Computed values

With GGA-PBEsol, we obtain for monoclinic Cd2SeTe in P2 a volume per atom of 27 Å3/atom.